Calculated properties

* Sn3Si3N8 in P-6, S substituting for N (next to 3 Si), 1 in 16: PBEsol0 (remark: doubtful) net spin magnetization integrated over the cell 0.000 Bohr magnetons, maximum spin magnetic moment on a single atom 0.000 Bohr magnetons
* Mg2Sn2As3 in R3m, (11-20) surface, 10.1 Å film: GGA-PBE vacuum work function 4.18 eV
* InGaN$_{2}$ in No. 115, tin dopant on an indium site, ε$_{biaxial}$ = -0.5%, strain plane (001) in the ordered-cell basis, doping level 1/8: GGA-PBEsol (remark: doubtful) substitutional energy 0.46 eV
* Zn2PI in R3m: PBE+D3(BJ) m$_{e}$* 0.16 m0
* MgZn$_{2}$O$_{3}$ in No. 44, neutral vacancy on the oxygen sublattice (site 1 of 3), biaxially strained by +1% in the (100) plane ({110} in cubic notation), cell of 30 atoms: GGA-PBEsol average displacement of first-nearest-neighbor atoms away from the defect site -0.205 angstrom, maximum host-atom displacement 0.222 angstrom
* Cs$_{4}$NCl in No. 215: r²SCAN calculated energy band gap 0.00 eV
* antifluorite diberyllium boride(111) surface in No. 225, thickness t = 10.6 Å: PBEsol+D3(BJ) density of states within about 0.2 eV of the Fermi energy 0.318 states/eV per atom
* HfZrSe4 in C2/m, sheet, 1 layer: GLLB-SC hole conductivity effective mass (directional harmonic mean) 0.213 m0
* Nb4WCN4 in P3m1, P substituting for C, 1 in 4: r²SCAN lattice parameter along the a axis 2.967 angstrom, c-axis lattice parameter 14.51 angstrom, mean dopant-site bond length (CN = 6) 2.344 angstrom, change in average atomic volume 2.108 %
* B20 CoSi in P213, Al substituting for Si, 1 in 16: GGA-PBE substitutional energy 0.11 eV
* InAl$_{4}$Sb$_{5}$ in No. 8: GGA-PBEsol crystal density 4.552 g cm⁻³, nearest-neighbor distance averaged over all atoms 2.678 angstrom, average nearest-neighbor distance around Al (CN = 4) 2.684 angstrom
* PdNiGe(100) surface in No. 129, thickness t = 7.2 Å: GGA-PBEsol density of states within about 0.2 eV of the Fermi energy 0.444 states/eV per atom